Compound & Symmetry & Theory & Result \\
\hline
RhNa$_{2}$H$_{5}$ & Pnma & r²SCAN shifted to the HSE06 gap & refractive index at 589 nm for light polarized along a 2.11; refractive index n$_{b}$ at 589 nm 2.12; refractive index n in the crystallographic c direction at λ = 589 nm 2.05 \\
BiNa$_{2}$Cs$_{4}$P & P$\bar{6}$m2 & r²SCAN shifted to the HSE06 gap+SOC & n$_{⊥c}$ (λ = 589 nm) 2.65; refractive index n in the crystallographic c direction at λ = 589 nm 2.47 \\
C6H6ClO2PSn & P-1 & r²SCAN+rVV10 shifted to the HSE06 gap & index of refraction at 589 nm along a principal axis tilted 45° from b 1.77; refractive index at 42° from [001] at a wavelength of 589 nm 1.96; refractive index at 589 nm for light polarized at 48° to a 1.98 \\
Cd(BH$_{4}$)$_{2}$ (cadmium borohydride) & P4$_{2}$nm & r²SCAN shifted to the HSE06 gap & n$_{⊥c}$ (λ = 589 nm) 1.74; refractive index n in the crystallographic c direction at λ = 589 nm 1.72 \\